First-principles data

SevenNet-0 (machine-learned potential) run on Nb2Ru3IrCo2 (Pmm2) finished: bulk modulus K = 231 GPa
rVV10 run on C6FI2N3O6 (C2) finished: bulk modulus K = 15 GPa
PET-OMat-S (machine-learned potential) run on AgCu2In4 (R-3m) finished: bulk modulus K = 55 GPa
MACE-MPA-0 (machine-learned potential) run on LiMnBi (P4/nmm) (remark: not the ground state) finished: bulk modulus K = 25 GPa
PBEsol run on TaCo3Al2 (P4/mmm) finished: bulk modulus K = 211 GPa
r²SCAN run on CdCrRh2 (P4/mmm) (remark: doubtful: a missing or small moment may come from starting with too little spin, or none) finished: bulk modulus K = 196 GPa
PET-OMat-S (machine-learned potential) run on LaPdInGa2 (Imm2) finished: bulk modulus K = 74 GPa
PET-MAD-S 1.6 (machine-learned potential) run on InAlAsSb (P4/mmm) finished: bulk modulus K = 63 GPa
PET-OMat-S (machine-learned potential) run on Mn2Zn5Ga (Pbam) finished: bulk modulus K = 31 GPa
HSE06 run on TlSbF6 (R-3) finished: bulk modulus K = 11 GPa
MACE-MPA-0 (machine-learned potential) run on Ba3CaRu2S9 (P-3m1) finished: bulk modulus K = 61 GPa
PBEsol run on Nb3TiC2Ge2 (P3m1) finished: bulk modulus K = 195 GPa
optPBE-vdW run on rock-salt SrO finished: bulk modulus K = 88 GPa [experiment: bulk modulus = 89.28 GPa (298 K, isothermal)]
PET-OMat-S (machine-learned potential) run on Y3GeC (Pm-3m) finished: bulk modulus K = 81 GPa
SevenNet-0 (machine-learned potential) run on VPt3 (P63/mmc) finished: bulk modulus K = 261 GPa
MACE-MPA-0 (machine-learned potential) run on CsK2AsO4 (I-42m) finished: bulk modulus K = 31 GPa